Computed values

With DFT-r2SCAN, we obtain for Sn<sub>2</sub>Mn<sub>3</sub>Li<sub>3</sub> (space group C2/m) a shear modulus of 25 GPa and a Young's modulus of 65 GPa.

With r2SCAN+U, we obtain for Cu<sub>2</sub>Y<sub>2</sub>O<sub>5</sub> (space group Pna2<sub>1</sub>) (remark: the magnetic order is undecided) a net magnetic moment of 0.0 μB per atom.

Calculations on Rh<sub>2</sub>Te (space group I4/mmm) (spin-orbit: if heavy) with the Boltzmann equation for a metal (on r2SCAN's electron-phonon coupling, with PBEsol's spin-orbit correction) yield a phonon-limited resistivity at 300 K in r2SCAN, with any correction for spin-orbit coupling of 12.84 μΩ cm, a phonon-limited resistivity at 300 K along the best direction in r2SCAN, with any correction for spin-orbit coupling of 11.59 μΩ cm, a ratio of the highest to the lowest resistivity by direction in r2SCAN, with any correction for spin-orbit coupling of 1.17, a mean free path of electrons at 300 K in r2SCAN, with any correction for spin-orbit coupling of 18.6 nm, a Drude lifetime of the electrons at 300 K of 17.3 fs and a resistivity at 300 K of a square wire 8 nm wide in r2SCAN, with any correction for spin-orbit coupling of 31.3 μΩ cm.

Calculations on Sc<sub>2</sub>Ge<sub>2</sub>SeS<sub>4</sub> (space group P-3m1) with DFT-r2SCAN yield a density of 3.75 g/cm³, an energy above competing phases of 134 meV/atom and a cohesive energy of 4.56 eV/atom.

With DFT-r2SCAN, we obtain for MoScN<sub>2</sub> (space group P6<sub>3</sub>/mmc) a spin polarisation of the current, negative for the minority spin of 0.00 %, a lowest plasma frequency of any direction of 3.90 eV, a highest plasma frequency of any direction of 4.38 eV, a resistivity times mean free path of 8.9 10⁻¹⁶ Ω m², a resistivity times mean free path, along the best axis of 8.2 10⁻¹⁶ Ω m² and a resistivity times mean free path, along the worst axis of 10.5 10⁻¹⁶ Ω m².

Calculations on In<sub>3</sub>Rb<sub>6</sub>As<sub>5</sub> (space group Cmce) with r2SCAN+rVV10 yield a shear modulus of 10 GPa and a Young's modulus of 26 GPa.

With DFT-r2SCAN, we obtain for TiHf<sub>2</sub>B<sub>6</sub> (space group P6/mmm) a volume of 9 Å³ per atom.

With r2SCAN, harmonic, we obtain for Ag (space group Pnnm) a lowest optical phonon at Γ (negative if imaginary) by r2SCAN of 6 cm⁻¹, a highest phonon at Γ without the LO shift by r2SCAN of 176 cm⁻¹, a lowest phonon among the waves that double the cell (negative if imaginary) by r2SCAN of 5 cm⁻¹, a most imaginary phonon (negative, or 0 if there is none) by r2SCAN of 0 cm⁻¹, a top of the phonon spectrum by r2SCAN of 183 cm⁻¹ and a mean phonon frequency by r2SCAN of 104 cm⁻¹.

With DFT-r2SCAN, we obtain for Zn<sub>2</sub>Ni<sub>4</sub>CoSi<sub>8</sub> (space group C2/m) (without spin polarization) a shear modulus of 50.8 GPa and a Young's modulus of 138 GPa.

Calculations on CaO<sub>2</sub> (space group C2/c) (gap: G0W0) with the Bethe-Salpeter equation (on r2SCAN's bands, from G0W0's gap) yield a theoretical photon energy of the first bright exciton (counted from G0W0's gap) of 6.00 eV.

Calculations on AlGaHgSiAs<sub>4</sub> (space group I-4) with DFT-HSE06 yield a net magnetic moment of 0.0 μB per atom.

With r2SCAN+U, we obtain for ScMoO2 (space group C2/c) a shear modulus of 64 GPa and a Young's modulus of 167 GPa.

With DFT-r2SCAN, we obtain for In<sub>8</sub>Zn<sub>3</sub>Ag<sub>6</sub>Eu<sub>2</sub> (space group R-3m) a formation energy of -0.2 eV per atom.

With DFT-r2SCAN, we obtain for V2WO6 (space group P42/mnm) a theoretical Kane energy of the transition across the least direct gap of 0.00 eV.

With DFT-r2SCAN, we obtain for V<sub>3</sub>BiO<sub>9</sub> (space group C222<sub>1</sub>) a density of 4.22 g/cm³, an energy above competing phases of 45 meV/atom and a cohesive energy of 5.49 eV/atom.

With DFT-r2SCAN, we obtain for TbNi2Al3 (space group P6/mmm) (remark: 4f moments left out) a net magnetic moment of 0.0 μB per atom.

Calculations on Po<sub>2</sub>Te<sub>3</sub> (space group P3<sub>1</sub>21) with DFT-PBEsol yield a volume of 34 Å³ per atom.

With Meep, on r2SCAN with the gap of G0W0@r2SCAN, we obtain for AuO (space group P2<sub>1</sub>/c) (gap: G0W0, wavelength: 193, period: 100, width: 30, height: 150) a wire-grid extinction ratio at 193 nm of 36.4 dB and a wire-grid transmittance at 193 nm of 28 %.

With G0W0 with the Bethe-Salpeter equation (from r2SCAN), we obtain for Na4Zn3V3O12Cl (space group P-43n) a theoretical optical gap by G0W0 and the Bethe-Salpeter equation of 3.94 eV, an energy of the lowest direct exciton by G0W0 and the Bethe-Salpeter equation of 3.94 eV and a theoretical binding energy of the exciton that the optical gap counts of 2.25 eV.

Calculations on Cu<sub>2</sub>La<sub>3</sub>O<sub>6</sub> (space group I4/mmm) with DFT-r2SCAN yield a contrast of the reflectance between polarisations at 633 nm of 10 points, a mean ε2 of the transitions between bands from 800 to 2500 nm of 0.0, a mean absorption of a small sphere in water from 700 to 1350 nm of 17.8 μm² per μm³ and a mean absorption of a small sphere in water from 400 to 700 nm of 5.1 μm² per μm³.

Calculations on Hf<sub>4</sub>N<sub>5</sub> (space group I4/m) (spin-orbit: if heavy) with Ziman's formula (on r2SCAN's electron-phonon coupling, with PBEsol's spin-orbit correction) yield a rise of the phonon-limited resistivity with temperature at 300 K of 0.409 % per K.

With DFT-r2SCAN, we obtain for TaLuB<sub>4</sub> (10-13) (space group P6/mmm) a surface energy of 3.0 J/m².

Calculations on a (110) slab of alumotantite (TaAlO<sub>4</sub>) with DFT-r2SCAN yield a surface energy of 1.4 J/m².

With r2SCAN+U, we obtain for WO<sub>3</sub> (11-20) (space group P6<sub>3</sub>) an ionization potential of 8.4 eV.